Formula & Space group & Functional & Speed of sound (longitudinal, polycrystalline) [km s⁻¹] & Polycrystalline transverse sound velocity [km s⁻¹] & Debye temperature derived from elastic moduli [K] \\
\hline
cubic HgMg$_{2}$Ge & No. 225 & PBEsol & 3.489 & 1.616 & 200.5 \\
orthorhombic Cu$_{2}$Ag$_{2}$CaSrSi$_{4}$ & No. 21 & HSE06 & 5.306 & 3.070 & 384.1 \\
cubic HgBe$_{3}$S$_{4}$ & No. 215 & PBEsol & 5.607 & 3.003 & 390.7 \\
orthorhombic Ca$_{6}$PdSb$_{2}$Au$_{3}$ & No. 71 & PBEsol & 3.504 & 1.946 & 223.2 \\
orthorhombic TaHfN & No. 31 & PBEsol & 5.429 & 3.133 & 430.5 \\
orthorhombic Mo$_{3}$Nb$_{6}$Zr$_{2}$Hf & No. 65 & PBEsol & 4.939 & 2.267 & 290.9 \\
orthorhombic Zn$_{3}$MgTe$_{2}$SSe & No. 38 & HSE06 & 4.228 & 2.233 & 250.8 \\
Ga2SeTeS & Cc, no. 9 & PBEsol & 3.447 & 2.009 & 225.8 \\
rhombohedral RuOs$_{3}$Se$_{8}$ & No. 148 & PBEsol & 5.608 & 3.289 & 418.5 \\
tetragonal Ga$_{5}$InSc$_{4}$La$_{2}$ & No. 139 & PBEsol & 4.427 & 2.389 & 287.6 \\
KSrMg4 & F-43m & PBEsol & 4.461 & 2.521 & 264.3 \\
In3Ga5Sb8 & I-4m2 & LDA & 3.870 & 2.142 & 228.6 \\
tetragonal BeMgSi$_{2}$As$_{4}$ & No. 82 & LDA & 5.720 & 3.196 & 386.7 \\
monoclinic LuYSi$_{2}$O$_{7}$ & No. 5 & PBEsol & 6.720 & 3.489 & 498.1 \\
HfCuRhIn & F-43m & SevenNet-0 (machine-learned potential) & 3.973 & 1.135 & 150.1 \\
monoclinic ordered ScSi$_{0.25}$Ge$_{0.75}$ & No. 8 & PBEsol & 6.269 & 3.714 & 464.5 \\
NbWMoC3 & Amm2 & PBEsol & 7.653 & 4.394 & 662.0 \\
HfZr3B4 & Cm & PBEsol & 6.792 & 4.157 & 580.3 \\
AlGaB2Sb3As & Pm & SevenNet-l3i5 (machine-learned potential) & 4.275 & 2.243 & 264.6 \\
orthorhombic IrTiZr & No. 74 & PBEsol & 5.249 & 2.727 & 352.9 \\
cubic GaTi$_{3}$B & No. 221 & HSE12 & 7.873 & 4.895 & 652.6 \\
tetragonal GaAlAg$_{2}$S$_{4}$ & No. 82 & PBEsol & 4.815 & 2.201 & 268.6 \\
cubic TiMgF$_{6}$ & No. 225 & PET-MAD-S 1.6+D3(BJ) (machine-learned potential) & 7.216 & 4.036 & 553.5 \\
orthorhombic IrTi$_{2}$Si$_{2}$ & No. 71 & PBEsol & 6.400 & 3.540 & 481.1 \\